Simulation summary

transition-state theory on ωB97M-V//r2SCAN+rVV10 gives the reaction O-[C3H9Si]* + MoO2Br2 → O-MoO2Br* + [C3H9Si]Br at a full inhibitor layer of (dimethylamino)trimethylsilane (bound by SiMe3(NMe2) + H* → SiC3H9* + C2H7N; 2.8 per nm²), less one molecule per cell, on a-SiO2 with an OH site density of 4.1 sites/nm² (supercell area 1.45 nm², p_gas = 10 Pa) (remark: not checked against measurements; one patch of a glass that a learned potential made; the slab has a lower form; with estimated vibrations) a log10 of the site-normalised net rate (s⁻¹) at 250 °C, parallel reactions not considered of -9.6, a log10 of the site-normalised net rate (s⁻¹) at 400 °C, parallel reactions not considered of -7.6 and a log10 of the site-normalised net rate (s⁻¹) at 550 °C, parallel reactions not considered of -6.3. transition-state theory on r2SCAN+rVV10 predicts that the reaction Ge-H* + BuSH → Ge-SBu* + H2 (BuSH = butanethiol) on Si0.5Ge0.5(100), with OH on each dimer's Si and H on its Ge, on alternate sides of the row (1.22 nm² cell, gas at 10 Pa) (remark: this method missed its lab check on sticking probabilities; one random arrangement of the alloy; with estimated vibrations) has a log10 of the site-normalised net rate (s⁻¹) at 150 °C, parallel reactions not considered of -13.2, a log10 of the site-normalised net rate (s⁻¹) at 250 °C, parallel reactions not considered of -10.8, a log10 of the site-normalised net rate (s⁻¹) at 350 °C, parallel reactions not considered of -9.2 and a log10 of the site-normalised net rate (s⁻¹) at 450 °C, parallel reactions not considered of -8.1. transition-state theory on optB88-vdW//r2SCAN+rVV10 predicts that the reaction [C4H7O2]* + Hf(NMe2)4 → NMe2* + [C4H7O2]Hf(NMe2)3* (Hf(NMe2)4 = tetrakis(dimethylamido)hafnium) at a full inhibitor layer of butanoic acid (bound by nPrCOOH → C4H7O2* + ½ H2; 6.3 per nm²) on clean Ru(0001) (supercell area 1.57 nm², p_gas = 10 Pa) (remark: not checked against measurements; a surface atom is drawn up, over an unknown barrier; from a constrained structure, not a true saddle; its electronic state is in doubt; the final products' energy is unknown; with estimated vibrations) has a log10 of the site-normalised net rate (s⁻¹) at 150 °C, parallel reactions not considered of -102.7, a log10 of the site-normalised net rate (s⁻¹) at 250 °C, parallel reactions not considered of -84.4 and a log10 of the site-normalised net rate (s⁻¹) at 350 °C, parallel reactions not considered of -71.9. transition-state theory on rev-vdW-DF2//r2SCAN+rVV10 predicts that the reaction MoOF4 → MoOF3* + F* at a full inhibitor layer of acetylacetone (enol) (bound by Hacac + OH* → C5H7O2* + H2O; 3.6 per nm²), less one molecule per cell, on a-Al2O3 with an OH site density of 7.2 sites/nm² (supercell area 1.11 nm², p_gas = 10 Pa) (remark: not checked against measurements; from a constrained structure, not a true saddle; in the adsorbed product the ligand only bridges to the surface; one patch of a glass that a learned potential made; the product can fall back, so it assumes a further step that takes 1 s; the slab has a lower form; the true top may be higher; with estimated vibrations) has a log10 of the site-normalised net rate (s⁻¹) at 250 °C, parallel reactions not considered of -2.0, a log10 of the site-normalised net rate (s⁻¹) at 400 °C, parallel reactions not considered of -4.7 and a log10 of the site-normalised net rate (s⁻¹) at 550 °C, parallel reactions not considered of -6.4. transition-state theory on HSE06-D3(BJ)//r2SCAN+rVV10 predicts that the reaction O-H* + SiMe3(NMe2) → O-SiMe3* + HNMe2 (SiMe3(NMe2) = (dimethylamino)trimethylsilane) on a-TiO2 with an OH site density of 4.1 sites/nm² (supercell area 1.46 nm², p_gas = 10 Pa) (remark: r2SCAN+rVV10 missed its lab check on sticking probabilities; one patch of a glass that a learned potential made) has a log10 of the site-normalised net rate (s⁻¹) at 150 °C, parallel reactions not considered of 4.4, a log10 of the site-normalised net rate (s⁻¹) at 250 °C, parallel reactions not considered of 4.2, a log10 of the site-normalised net rate (s⁻¹) at 350 °C, parallel reactions not considered of 3.7 and a log10 of the site-normalised net rate (s⁻¹) at 450 °C, parallel reactions not considered of 3.0. transition-state theory on r2SCAN+rVV10 gives the reaction [C4H4N]* + HfCp(NMe2)3 → NMe2* + [C4H4N]Hf(C5H5)(NMe2)2* (HfCp(NMe2)3 = (cyclopentadienyl)tris(dimethylamido)hafnium) at a full inhibitor layer of pyrrole (bound by pyrrole → C4H4N* + ½ H2; 4.0 per nm²), less one molecule per cell, on clean Cu(111) (supercell area 1.48 nm², p_gas = 10 Pa) (remark: not checked against measurements; a product has no bond to the surface, and might desorb; from a constrained structure, not a true saddle; the product can fall back, so it assumes a further step that takes 1 s; with estimated vibrations) a log10 of the site-normalised net rate (s⁻¹) at 150 °C, parallel reactions not considered of -2.7, a log10 of the site-normalised net rate (s⁻¹) at 250 °C, parallel reactions not considered of -5.2 and a log10 of the site-normalised net rate (s⁻¹) at 350 °C, parallel reactions not considered of -6.8. transition-state theory on r2SCAN+rVV10 predicts that the reaction Mo(PhEt)2 → C16H19Mo* + H* (by C-H scission; Mo(PhEt)2 = bis(ethylbenzene)molybdenum) at a full inhibitor layer of trimethoxy(propyl)silane (bound by Si(nPr)(OMe)3 → SiC5H13O2* + CH2O* + ½ H2; 2.0 per nm²) on bare Mo(110) (1.54 nm² cell, gas at 10 Pa) (remark: not checked against measurements; an unconfirmed saddle; assumes that the H is carried off; with estimated vibrations) has a log10 of the site-normalised net rate (s⁻¹) at 150 °C, parallel reactions not considered of -3.9, a log10 of the site-normalised net rate (s⁻¹) at 250 °C, parallel reactions not considered of -3.6 and a log10 of the site-normalised net rate (s⁻¹) at 350 °C, parallel reactions not considered of -3.3. transition-state theory on rev-vdW-DF2//r2SCAN+rVV10 gives the reaction Ru(acac)2(CO)2 → Ru(acac)(CO)2* + acac* (Ru(acac)2(CO)2 = bis(acetylacetonato)dicarbonylruthenium) on clean W(110) (supercell area 1.48 nm², p_gas = 10 Pa) (remark: this method missed its lab check on sticking probabilities; crowded by its periodic images; the adsorbed molecule has a nearly broken bond; the product can fall back, so it assumes a further step that takes 1 s; the saddle covers only part of the step) a log10 of the site-normalised net rate (s⁻¹) at 150 °C, parallel reactions not considered of 0.7, a log10 of the site-normalised net rate (s⁻¹) at 250 °C, parallel reactions not considered of 0.4, a log10 of the site-normalised net rate (s⁻¹) at 350 °C, parallel reactions not considered of 0.2 and a log10 of the site-normalised net rate (s⁻¹) at 450 °C, parallel reactions not considered of 0.0.